{"formula": "single O-for-Ta substitution 4.2 Å under the terminating Si plane of TaSi2(10-12)", "case": "off-site relaxation of O", "xc": "r2SCAN+rVV10 on rescaled rev-vdW-DF2 geometries", "remark": "the same calculation in rev-vdW-DF2 missed its lab check on pure metals", "substitutional formation energy E_f (μ_O from gaseous H2O minus H2, μ_Ta from bulk solid Ta) [eV]": 4.21}